[DFT-PBEsol] GeSi3O8 (C2/m), +0.8% biaxial strain in the (001) plane: calculated bandgap = 3.56 eV
[PBE+U] K2NaV3O9 (Pm): heat of formation = -2.35 eV atom⁻¹
[DFT-PBE] W3Ag (P2/m), +0.5% biaxial strain in the (001) plane: V/N = 16.5 Å3/atom
[MACE-MPA-0 (machine-learned potential)] In3O4Cl (P4/mmm): V/N = 15.5 Å3/atom
[DFT-PBE] ordered Zr0.8Ti0.2N (C2/m), +3% biaxial strain in the (001) plane (remark: doubtful): E_strain = 30.34 meV per atom
[DFT-PBE] TiWO5 (Amm2), +4.5% shear strain between [100] and [010]: DOS near E_F (about ±0.2 eV) = 0.089 states/eV per atom
[DFT-PBEsol] CoNiAl5 (Cm): DOS near E_F (about ±0.2 eV) = 0.520 states/eV per atom
[DFT-r2SCAN] InBiGaAlSb4 (Aem2), -2% biaxial strain in the (100) plane: lattice parameter a = 9.302 Å, unit-cell edge length b = 8.897 Å, cell parameter along the c axis = 12.99 Å, density = 5.605 g/cm^3, mean nearest-neighbor separation = 2.736 Å, shortest Ga–neighbor distance in the first coordination shell = 2.668 Å
[DFT-PBE] Pb2TiNbO6 (P4/mmm), at 5 GPa: DOS near E_F (about ±0.2 eV) = 0.230 states/eV per atom
[DFT-PBEsol] ferroelectric LiNbO3 (R3c), +2.4% biaxial strain in the (10-10) plane, other dimensions held: harmonic average of the effective mass of holes over crystal directions = 2.157 m0, E_strain = 9.246 meV per atom, average in-plane stress (tensile positive) = 6.039 GPa
[r2SCAN+rVV10] MoSn2S6 (C2/m), +1% uniaxial strain along [100]: magnetization M = 0.18 Bohr magnetons per atom
[DFT-r2SCAN] La2ScFeO6 (R-3): lattice parameter a = 5.691 Å, cell parameter along the c axis = 13.63 Å, density = 6.186 g/cm^3, mean nearest-neighbor separation = 2.096 Å, shortest La–neighbor distance in the first coordination shell = 2.380 Å, longest La–X distance (X = first-shell neighbor) = 2.884 Å